Simulation summary

transition-state theory on optB88-vdW//r2SCAN+rVV10 predicts that MoO2Cl2 adsorbed on a full inhibitor layer of dichlorodimethylsilane (bound by SiMe2Cl2 + H* → SiC2H6Cl* + HCl; 2.8 per nm²) on non-crystalline SiO2 with 4.1 surface OH groups per square nanometer (1.45 nm² slab cell, gas phase at 10 Pa) (remark: not checked against measurements; one patch of a glass that a learned potential made; the slab has a lower form; with estimated vibrations) has a log10 of the equilibrium fractional coverage by the intact molecule, ignoring reactions (400 °C) of -9.2.
transition-state theory on r2SCAN+rVV10 gives MoCl5 adsorbed on a full inhibitor layer of diethyl disulfide (bound by Et2S2 → 2 C2H5S*; 2.6 per nm²), less one molecule per cell, on pristine Mo(110) (1.54 nm² slab cell, gas phase at 10 Pa) (remark: not checked against measurements; the inhibitors move aside, over an unknown barrier; with estimated vibrations) a log10 of the equilibrium fractional coverage by the intact molecule, ignoring reactions (400 °C) of 0.0.
transition-state theory on rev-vdW-DF2//r2SCAN+rVV10 gives MoCl5 adsorbed on a full inhibitor layer of pentanenitrile (bound by BuCN → C5H8N* + ½ H2; 2.7 per nm²), less one molecule per cell, on pristine W(110) (1.48 nm² slab cell, gas phase at 10 Pa) (remark: not checked against measurements; its electronic state is in doubt; with estimated vibrations) a log10 of the equilibrium fractional coverage by the intact molecule, ignoring reactions (400 °C) of 0.0.
transition-state theory on HSE06-D3(BJ)//r2SCAN+rVV10 gives HfCl4 adsorbed on a full inhibitor layer of 1,2-ethanedithiol (bound by ethanedithiol + NH2* → C2H5S2* + NH3; 3.4 per nm²), less one molecule per cell, on amorphous Si3N4, surface groups: 4.3 NH2/nm² + 4.3 NH/nm² (1.16 nm² slab cell, gas phase at 10 Pa) (remark: not checked against measurements; one patch of a glass that a learned potential made; the reference layer relaxed to a lower form; the slab has a lower form; with estimated vibrations) a log10 of the equilibrium fractional coverage by the intact molecule, ignoring reactions (250 °C) of 0.0.
transition-state theory on r2SCAN+rVV10 predicts that WCl5 adsorbed on a full inhibitor layer of bis(dimethylamino)dimethylsilane (bound by SiMe2(NMe2)2 + H* → SiC4H12N* + C2H7N; 1.8 per nm²) on amorphous Al2O3 with 7.2 OH per nm² (1.11 nm² cell, gas at 10 Pa) (remark: not checked against measurements; it binds more strongly between the inhibitors; one patch of a glass that a learned potential made; rates may be too high at low temperature; the slab has a lower form; with estimated vibrations) has a log10 of the equilibrium fractional coverage by the intact molecule, ignoring reactions (400 °C) of -8.2.
transition-state theory on ωB97M-V//r2SCAN+rVV10 predicts that tricarbonyl(trimethylenemethane)ruthenium adsorbed on a full inhibitor layer of butylphosphonic acid (bound by BuPO3H2 + OH* → PC4H10O3* + H2O; 3.3 per nm²), less one molecule per cell, on amorphous HfO2 with 6.7 OH per nm² (1.19 nm² cell, gas at 10 Pa) (remark: not checked against measurements; one patch of a glass that a learned potential made; with estimated vibrations) has a log10 of the equilibrium fractional coverage by the intact molecule, ignoring reactions (250 °C) of -6.0.
transition-state theory on optB88-vdW//r2SCAN+rVV10 gives bis(ethylcyclopentadienyl)ruthenium adsorbed on a full inhibitor layer of pyridine (bound by pyridine → pyridine*; 2.5 per nm²), less one molecule per cell, on bare Ru(0001) (1.57 nm² cell, gas at 10 Pa) (remark: not checked against measurements; with estimated vibrations) a log10 of the equilibrium fractional coverage by the intact molecule, ignoring reactions (250 °C) of -2.2.
transition-state theory on rev-vdW-DF2//r2SCAN+rVV10 predicts that tetrakis(dimethylamido)hafnium adsorbed on a full inhibitor layer of butanethiol (bound by BuSH → C4H9S* + ½ H2; 6.1 per nm²) on pristine Co(0001) (1.47 nm² slab cell, gas phase at 10 Pa) (remark: not checked against measurements; with estimated vibrations) has a log10 of the equilibrium fractional coverage by the intact molecule, ignoring reactions (250 °C) of -12.0.